Calculated properties

[r2SCAN] orthorhombic NaCdAs in Pnma, #62: energy above the convex hull = 0.0 meV per atom, cohesive energy = 2.18 eV atom⁻¹, D_calc = 5.14 g/cm³